Q: What does PBEsol give for the band of the Si-O stretch of OH bonded to Al and Si (one mode per cell) at the reacting site after the step O-SiMe3* + AlMe3 → O-AlMe2* + SiMe4 (earlier: SiMe3(NMe2) binds at O-H and loses NMe2 as HNMe2) on low-cristobalite SiO$_2$(101) (single-silanol coverage: 4.9 nm⁻²) (cell area 1.6 nm²) (remark: not checked against measurements; the product may have lower forms; less sure, as it couples to atoms that were held; rough, from few k-points)?
A: The in-plane IR intensity per cell (x + y) is 370 km/mol.